Within PBE+D3(BJ), B1 ZnS is found to have an energy difference ΔE with respect to the P63/mmc phase of -14.75 meV atom⁻¹.